A Ga atom (neighbours O at 1.85, 1.88 and 1.90 Å; H at 1.53 Å; nearest metal Ga at 2.97 Å; 1.53 Å from the defect) at interstitial H (charge -1; as H on metal; nearest metals Ga at 1.5 Å, In at 3.0 Å, Ga at 3.2 Å, Ga at 3.4 Å and Ga at 3.5 Å) in amorphous InGaZnO4 of low density (4.75 g/cm³) was studied in r2SCAN ΔSCF (remark: not checked against measurements; a learned potential made the glass; usually not the lowest form at this charge; without the cell's charged background, about 0.2 eV higher per unit of positive charge), where its Ga 2p chemical shift in binding energy, referenced to the average of all Ga sites in the defect-free film equals -0.35 eV.